First-principles data

formula & space group & case & method & wavenumber of the lowest-lying optical phonon at the Brillouin zone centre (negative if imaginary) [1/cm] \\
\hline
SrIr2In2 & I4/mmm & - & PET-OMat-S (machine-learned potential) & 72.94 \\
CaAlF$_6$ & Fm$\bar{3}$m & +0.75% [111] uniaxial strain & DFT (PBEsol) & 46.85 \\
HfZrZn$_2$ & P4/mmm & - & hybrid DFT (HSE06) & 114.3 \\
MgAuPd$_2$ & P4/mmm & - & DFT (PBEsol) & 111.4 \\